Relaxed structures from a DFT study of In on Ga's site at the Ga core of the Lomer edge dislocation in GaP (F-43m)

They can include metastable forms and reference structures, such as a clean host or a free molecule. Learned potentials proposed many of the starting structures, and made any amorphous part.

The defect in the dipole's cell (Ga279InP280, charge -2), relaxed in r2SCAN:
560
Lattice="19.1433 -19.3605 -1.9294 19.1434 19.3605 1.9258 0 0 15.4207" pbc="T T T"
Ga 19.161 -17.298 -0.002
P 21.18 -15.92 -0.003
P 17.376 -15.843 -0.001
Ga 19.664 -11.759 -0.001
Ga 23.488 -11.807 -0.004
Ga 15.909 -11.67 -0.001
Ga 12.146 -11.513 -0.001
P 25.476 -10.452 -0.012
P 21.598 -10.378 -0.002
P 10.208 -10.256 0
P 14.076 -10.262 -0.001
P 17.821 -10.332 -0.002
Ga 8.294 -6.416 0
Ga 12.122 -6.416 -0.001
Ga 15.878 -6.308 -0.001
Ga 19.604 -6.217 -0.002
Ga 23.466 -6.202 -0.003
Ga 27.392 -6.147 -0.002
Ga 31.311 -6.148 -0.003
P 10.208 -5.163 -0.001
P 6.458 -5.024 0
P 13.958 -5.025 -0.001
P 17.665 -4.84 -0.001
P 21.48 -4.824 -0.002
P 25.371 -4.775 -0.001
P 33.332 -4.774 -0.004
P 29.352 -4.699 -0.002
Ga 8.997 -1.192 -0.003
Ga 11.421 -1.192 -0.003
Ga 5.309 -0.798 -0.006
Ga 15.108 -0.798 -0.007
Ga 1.457 -0.709 0
Ga 18.961 -0.71 -0.002
Ga 22.852 -0.665 -0.001
Ga 35.852 -0.665 -0.004
Ga 26.779 -0.587 -0.003
Ga 31.922 -0.586 -0.003
P 10.209 2.865 1.817
P 18.779 -18.644 1.925
Ga 21.38 -14.552 1.925
Ga 17.592 -14.493 1.927
P 23.38 -13.202 1.925
P 19.544 -13.121 1.927
P 15.834 -12.992 1.926
Ga 10.208 -8.967 1.927
Ga 14.07 -8.969 1.927
Ga 17.828 -8.993 1.926
Ga 21.608 -8.99 1.926
Ga 25.484 -9.03 1.925
P 8.273 -7.705 1.928
P 12.142 -7.705 1.927
P 15.949 -7.624 1.927
P 19.695 -7.587 1.926
P 23.538 -7.607 1.926
P 27.413 -7.584 1.925
Ga 10.208 -3.884 1.926
Ga 6.575 -3.715 1.927
Ga 13.842 -3.715 1.926
Ga 17.477 -3.481 1.926
Ga 21.303 -3.446 1.926
Ga 25.249 -3.37 1.926
Ga 33.454 -3.37 1.924
Ga 29.351 -3.254 1.926
P 8.452 -2.43 1.925
P 11.965 -2.431 1.926
P 4.912 -2.131 1.927
P 15.504 -2.131 1.926
P 19.295 -2.062 1.926
P 23.161 -2.033 1.927
P 35.542 -2.032 1.924
P 27.17 -1.928 1.925
P 31.532 -1.928 1.925
Ga 7.846 1.801 1.908
Ga 12.572 1.801 1.907
Ga 3.882 2.013 1.928
Ga 16.535 2.014 1.926
Ga 20.399 2.062 1.926
Ga 24.156 2.127 1.925
Ga 34.545 2.127 1.925
Ga 27.699 2.556 1.927
Ga 31.001 2.556 1.923
P 5.991 3.325 1.927
P 14.426 3.325 1.927
P 18.38 3.44 1.927
P 22.182 3.518 1.926
P 25.758 3.768 1.926
P 32.943 3.767 1.925
P 29.35 4.108 1.925
Ga 8.249 7.435 1.913
Ga 12.169 7.435 1.913
Ga 16.072 7.552 1.925
Ga 19.896 7.602 1.926
Ga 23.649 7.691 1.926
Ga 27.413 7.847 1.925
P 10.209 8.873 1.926
P 14.084 8.909 1.918
P 17.961 8.983 1.925
P 21.738 9.03 1.926
P 25.483 9.099 1.926
Ga 19.955 13.144 1.926
Ga 23.683 13.053 1.926
Ga 16.094 13.16 1.926
P 18.081 14.537 1.927
P 21.895 14.521 1.926
Ga 19.161 -17.298 3.854
P 21.18 -15.92 3.853
P 17.376 -15.844 3.854
Ga 19.664 -11.759 3.854
Ga 23.488 -11.807 3.855
Ga 15.909 -11.67 3.854
Ga 12.145 -11.513 3.855
P 25.476 -10.451 3.862
P 21.598 -10.378 3.855
P 10.208 -10.256 3.855
P 14.076 -10.261 3.854
P 17.821 -10.332 3.854
Ga 8.294 -6.415 3.855
Ga 12.122 -6.415 3.854
Ga 15.877 -6.308 3.854
Ga 19.604 -6.217 3.854
Ga 23.466 -6.202 3.854
Ga 27.392 -6.148 3.853
Ga 31.312 -6.149 3.853
P 10.208 -5.161 3.855
P 6.459 -5.023 3.855
P 13.958 -5.023 3.854
P 17.665 -4.84 3.854
P 21.48 -4.824 3.853
P 25.371 -4.775 3.854
P 33.332 -4.775 3.852
P 29.352 -4.701 3.853
Ga 8.997 -1.193 3.855
Ga 11.42 -1.194 3.855
Ga 5.317 -0.793 3.855
Ga 15.1 -0.793 3.854
Ga 1.459 -0.709 3.856
Ga 18.959 -0.71 3.854
Ga 22.851 -0.666 3.854
Ga 35.853 -0.665 3.852
Ga 26.779 -0.586 3.853
Ga 31.922 -0.585 3.853
P 7.422 0.506 3.855
P 12.995 0.506 3.854
P 3.516 0.667 3.856
P 16.901 0.667 3.853
P 20.781 0.716 3.854
P 24.654 0.808 3.853
P 34.049 0.807 3.852
P 28.233 1.284 3.855
P 30.468 1.284 3.851
In 10.21 4.43 3.855
Ga 6.116 4.717 3.855
Ga 14.302 4.717 3.854
Ga 18.181 4.808 3.855
Ga 21.967 4.868 3.853
Ga 25.661 5.086 3.853
Ga 33.041 5.086 3.852
Ga 29.351 5.351 3.853
P 8.149 6.039 3.855
P 12.27 6.039 3.854
P 16.181 6.158 3.855
P 20.016 6.241 3.854
P 23.725 6.37 3.854
P 27.421 6.567 3.853
P 31.281 6.567 3.853
Ga 10.208 10.319 3.855
Ga 14.076 10.33 3.855
Ga 17.951 10.371 3.854
Ga 21.731 10.369 3.854
Ga 25.489 10.392 3.854
P 23.611 11.738 3.854
P 12.147 11.776 3.855
P 16.022 11.754 3.854
P 19.864 11.774 3.854
Ga 18.257 15.915 3.854
Ga 22.083 15.88 3.854
P 20.265 17.299 3.854
P 18.778 -18.644 5.781
Ga 21.394 -14.552 5.78
Ga 17.597 -14.493 5.782
P 23.405 -13.206 5.78
P 19.553 -13.123 5.781
P 15.837 -12.992 5.781
Ga 10.208 -8.967 5.782
Ga 14.07 -8.969 5.782
Ga 17.828 -8.993 5.782
Ga 21.608 -8.989 5.783
Ga 25.481 -9.026 5.787
P 8.273 -7.705 5.782
P 12.143 -7.705 5.782
P 15.949 -7.624 5.782
P 19.695 -7.587 5.782
P 23.536 -7.605 5.784
P 27.414 -7.584 5.782
Ga 10.208 -3.884 5.783
Ga 6.575 -3.715 5.783
Ga 13.842 -3.715 5.783
Ga 17.477 -3.481 5.781
Ga 21.303 -3.446 5.781
Ga 25.249 -3.37 5.782
Ga 33.454 -3.369 5.78
Ga 29.351 -3.254 5.78
P 8.452 -2.43 5.784
P 11.965 -2.431 5.784
P 4.912 -2.131 5.784
P 15.504 -2.131 5.782
P 19.295 -2.062 5.781
P 23.161 -2.033 5.782
P 35.543 -2.031 5.779
P 27.169 -1.927 5.78
P 31.533 -1.927 5.78
Ga 7.846 1.801 5.802
Ga 12.573 1.801 5.802
Ga 3.882 2.013 5.784
Ga 16.535 2.014 5.781
Ga 20.4 2.062 5.782
Ga 24.157 2.127 5.781
Ga 34.545 2.127 5.78
Ga 27.699 2.556 5.782
Ga 31.001 2.556 5.779
P 5.992 3.325 5.783
P 14.426 3.325 5.782
P 18.38 3.44 5.783
P 22.183 3.518 5.781
P 25.758 3.768 5.781
P 32.943 3.767 5.78
P 29.35 4.108 5.78
Ga 8.249 7.435 5.796
Ga 12.169 7.435 5.796
Ga 16.072 7.553 5.784
Ga 19.895 7.602 5.782
Ga 23.649 7.691 5.781
Ga 27.413 7.847 5.781
P 10.209 8.873 5.783
P 14.084 8.91 5.792
P 17.961 8.983 5.782
P 21.738 9.03 5.782
P 25.483 9.099 5.781
Ga 19.956 13.144 5.782
Ga 23.683 13.054 5.781
Ga 16.094 13.16 5.783
P 18.081 14.537 5.782
P 21.895 14.521 5.781
P 10.209 2.865 5.893
Ga 19.161 -17.297 7.708
P 21.182 -15.918 7.708
P 17.377 -15.843 7.709
Ga 19.667 -11.76 7.709
Ga 23.495 -11.81 7.708
Ga 15.911 -11.67 7.709
Ga 12.146 -11.514 7.71
P 25.492 -10.469 7.707
P 21.603 -10.38 7.709
P 10.208 -10.257 7.71
P 14.077 -10.262 7.709
P 17.823 -10.333 7.709
Ga 8.294 -6.416 7.71
Ga 12.122 -6.416 7.71
Ga 15.878 -6.308 7.71
Ga 19.605 -6.217 7.709
Ga 23.466 -6.201 7.711
Ga 27.393 -6.147 7.71
Ga 31.311 -6.147 7.709
P 10.208 -5.163 7.71
P 6.458 -5.024 7.71
P 13.958 -5.024 7.71
P 17.665 -4.84 7.709
P 21.479 -4.823 7.71
P 25.372 -4.775 7.71
P 33.332 -4.774 7.708
P 29.352 -4.698 7.709
Ga 8.997 -1.192 7.712
Ga 11.421 -1.192 7.713
Ga 5.309 -0.798 7.716
Ga 15.108 -0.798 7.715
Ga 1.457 -0.709 7.711
Ga 18.96 -0.709 7.709
Ga 22.852 -0.665 7.709
Ga 35.852 -0.664 7.707
Ga 26.779 -0.586 7.708
Ga 31.922 -0.585 7.708
P 7.408 0.496 7.724
P 13.009 0.495 7.724
P 3.513 0.667 7.712
P 16.904 0.667 7.709
P 20.783 0.716 7.71
P 24.654 0.809 7.709
P 34.049 0.808 7.708
P 28.233 1.284 7.71
P 30.468 1.284 7.706
Ga 10.209 4.428 7.733
Ga 6.152 4.711 7.709
Ga 14.265 4.711 7.708
Ga 18.166 4.808 7.709
Ga 21.961 4.869 7.708
Ga 25.658 5.086 7.709
Ga 33.043 5.086 7.707
Ga 29.351 5.351 7.708
P 8.25 5.959 7.707
P 12.167 5.959 7.707
P 16.155 6.154 7.71
P 20.005 6.239 7.708
P 23.721 6.369 7.709
P 27.42 6.567 7.708
P 31.282 6.566 7.708
Ga 10.209 10.319 7.711
Ga 14.08 10.334 7.717
Ga 17.951 10.372 7.71
Ga 21.731 10.369 7.709
Ga 25.489 10.392 7.709
P 23.611 11.738 7.709
P 12.147 11.777 7.712
P 16.024 11.757 7.713
P 19.864 11.774 7.71
Ga 18.257 15.915 7.71
Ga 22.083 15.88 7.709
P 20.266 17.299 7.709
P 18.779 -18.644 9.636
Ga 21.395 -14.552 9.636
Ga 17.598 -14.492 9.637
P 23.406 -13.206 9.636
P 19.554 -13.122 9.637
P 15.838 -12.992 9.637
Ga 10.208 -8.968 9.637
Ga 14.071 -8.97 9.637
Ga 17.83 -8.994 9.636
Ga 21.611 -8.991 9.636
Ga 25.489 -9.038 9.635
P 8.273 -7.706 9.637
P 12.143 -7.706 9.637
P 15.95 -7.625 9.637
P 19.697 -7.589 9.636
P 23.542 -7.611 9.636
P 27.414 -7.586 9.635
Ga 10.209 -3.886 9.639
Ga 6.574 -3.716 9.638
Ga 13.843 -3.716 9.638
Ga 17.48 -3.483 9.638
Ga 21.303 -3.445 9.636
Ga 25.25 -3.37 9.637
Ga 33.453 -3.369 9.635
Ga 29.351 -3.253 9.636
P 8.453 -2.433 9.639
P 11.964 -2.434 9.639
P 4.91 -2.135 9.642
P 15.507 -2.135 9.64
P 19.295 -2.061 9.636
P 23.162 -2.032 9.637
P 35.542 -2.031 9.634
P 27.17 -1.927 9.636
P 31.532 -1.927 9.636
Ga 7.853 1.827 9.642
Ga 12.564 1.827 9.641
Ga 3.881 2.014 9.639
Ga 16.536 2.014 9.636
Ga 20.399 2.063 9.637
Ga 24.155 2.128 9.636
Ga 34.546 2.128 9.635
Ga 27.698 2.556 9.637
Ga 31.002 2.556 9.634
P 5.988 3.328 9.638
P 14.428 3.328 9.637
P 18.378 3.442 9.638
P 22.181 3.519 9.636
P 25.757 3.768 9.636
P 32.944 3.767 9.635
P 29.35 4.108 9.636
Ga 8.271 7.407 9.636
Ga 12.147 7.407 9.636
Ga 16.065 7.55 9.637
Ga 19.892 7.602 9.636
Ga 23.647 7.691 9.636
Ga 27.413 7.847 9.636
P 10.209 8.869 9.637
P 14.069 8.891 9.637
P 17.956 8.981 9.636
P 21.736 9.029 9.636
P 25.482 9.099 9.636
Ga 19.955 13.144 9.637
Ga 23.683 13.053 9.636
Ga 16.095 13.161 9.64
P 18.081 14.538 9.638
P 21.895 14.521 9.637
P 10.209 2.974 9.656
Ga 19.161 -17.297 11.564
P 21.182 -15.918 11.563
P 17.377 -15.843 11.564
Ga 19.667 -11.76 11.564
Ga 23.495 -11.81 11.564
Ga 15.911 -11.67 11.564
Ga 12.146 -11.514 11.565
P 25.492 -10.469 11.564
P 21.603 -10.38 11.564
P 10.208 -10.257 11.565
P 14.077 -10.262 11.565
P 17.823 -10.333 11.564
Ga 8.294 -6.417 11.565
Ga 12.123 -6.417 11.565
Ga 15.878 -6.309 11.564
Ga 19.606 -6.218 11.563
Ga 23.466 -6.201 11.561
Ga 27.393 -6.148 11.562
Ga 31.311 -6.149 11.562
P 10.208 -5.166 11.565
P 6.458 -5.025 11.565
P 13.958 -5.026 11.565
P 17.667 -4.843 11.564
P 21.48 -4.824 11.562
P 25.372 -4.775 11.564
P 33.332 -4.775 11.561
P 29.352 -4.7 11.562
Ga 8.998 -1.191 11.565
Ga 11.42 -1.192 11.565
Ga 5.315 -0.793 11.566
Ga 15.102 -0.792 11.565
Ga 1.458 -0.709 11.566
Ga 18.959 -0.71 11.564
Ga 22.851 -0.665 11.564
Ga 35.853 -0.664 11.562
Ga 26.779 -0.586 11.563
Ga 31.921 -0.585 11.564
P 7.421 0.507 11.565
P 12.996 0.507 11.565
P 3.515 0.667 11.566
P 16.902 0.668 11.564
P 20.781 0.716 11.565
P 24.654 0.808 11.563
P 34.049 0.808 11.563
P 28.233 1.285 11.565
P 30.468 1.284 11.562
Ga 10.209 4.446 11.565
Ga 6.152 4.712 11.566
Ga 14.265 4.712 11.565
Ga 18.165 4.809 11.565
Ga 21.96 4.869 11.564
Ga 25.657 5.087 11.564
Ga 33.044 5.086 11.563
Ga 29.351 5.351 11.563
P 8.249 5.962 11.565
P 12.168 5.962 11.565
P 16.154 6.155 11.565
P 20.004 6.24 11.564
P 23.72 6.369 11.564
P 27.419 6.567 11.563
P 31.282 6.566 11.563
Ga 10.209 10.315 11.565
Ga 14.072 10.322 11.565
Ga 17.948 10.37 11.564
Ga 21.73 10.368 11.564
Ga 25.488 10.391 11.564
P 23.61 11.736 11.564
P 12.146 11.774 11.565
P 16.018 11.75 11.565
P 19.862 11.773 11.564
Ga 18.258 15.916 11.565
Ga 22.081 15.878 11.565
P 20.266 17.3 11.565
P 18.778 -18.644 13.491
Ga 21.394 -14.552 13.491
Ga 17.597 -14.493 13.492
P 23.405 -13.206 13.491
P 19.553 -13.123 13.492
P 15.837 -12.992 13.492
Ga 10.208 -8.967 13.493
Ga 14.07 -8.97 13.492
Ga 17.829 -8.993 13.491
Ga 21.609 -8.99 13.491
Ga 25.481 -9.026 13.484
P 8.273 -7.706 13.493
P 12.143 -7.706 13.493
P 15.949 -7.624 13.492
P 19.696 -7.587 13.491
P 23.536 -7.605 13.488
P 27.414 -7.584 13.489
Ga 10.209 -3.886 13.491
Ga 6.574 -3.716 13.492
Ga 13.843 -3.716 13.492
Ga 17.48 -3.483 13.49
Ga 21.304 -3.447 13.491
Ga 25.249 -3.37 13.491
Ga 33.454 -3.369 13.489
Ga 29.351 -3.254 13.49
P 8.453 -2.433 13.491
P 11.964 -2.434 13.491
P 4.91 -2.135 13.49
P 15.507 -2.135 13.489
P 19.296 -2.062 13.491
P 23.161 -2.033 13.492
P 35.542 -2.032 13.489
P 27.169 -1.927 13.491
P 31.532 -1.927 13.49
Ga 7.853 1.827 13.489
Ga 12.564 1.827 13.489
Ga 3.881 2.014 13.494
Ga 16.536 2.014 13.492
Ga 20.399 2.063 13.492
Ga 24.156 2.128 13.491
Ga 34.545 2.128 13.491
Ga 27.699 2.557 13.493
Ga 31.001 2.556 13.489
P 10.209 2.974 13.475
P 5.988 3.328 13.493
P 14.429 3.328 13.492
P 18.379 3.442 13.493
P 22.182 3.519 13.491
P 25.757 3.768 13.491
P 32.943 3.767 13.49
P 29.35 4.108 13.491
Ga 8.271 7.407 13.494
Ga 12.147 7.407 13.494
Ga 16.065 7.551 13.493
Ga 19.891 7.602 13.492
Ga 23.647 7.691 13.492
Ga 27.413 7.847 13.491
P 10.209 8.869 13.494
P 14.069 8.892 13.494
P 17.956 8.981 13.492
P 21.735 9.029 13.492
P 25.482 9.099 13.491
Ga 19.954 13.143 13.491
Ga 23.682 13.052 13.491
Ga 16.094 13.16 13.49
P 18.08 14.538 13.491
P 21.893 14.518 13.491
P 7.408 0.495 15.406
P 13.009 0.495 15.405
P 3.513 0.667 15.421
P 16.904 0.667 15.419
P 20.783 0.716 15.42
P 24.654 0.808 15.419
P 34.049 0.808 15.418
P 28.233 1.284 15.42
P 30.467 1.283 15.416
Ga 10.209 4.428 15.397
Ga 6.152 4.711 15.422
Ga 14.265 4.711 15.421
Ga 18.166 4.808 15.421
Ga 21.961 4.869 15.419
Ga 25.658 5.087 15.419
Ga 33.043 5.086 15.418
Ga 29.351 5.351 15.419
P 8.25 5.959 15.423
P 12.167 5.959 15.423
P 16.155 6.154 15.42
P 20.005 6.239 15.419
P 23.721 6.369 15.419
P 27.42 6.567 15.419
P 31.282 6.567 15.418
Ga 10.209 10.319 15.42
Ga 14.08 10.334 15.414
Ga 17.951 10.372 15.418
Ga 21.731 10.368 15.419
Ga 25.489 10.391 15.419
P 23.611 11.737 15.419
P 12.147 11.777 15.419
P 16.024 11.757 15.416
P 19.864 11.774 15.419
Ga 18.257 15.915 15.419
Ga 22.081 15.877 15.418
P 20.265 17.299 15.419
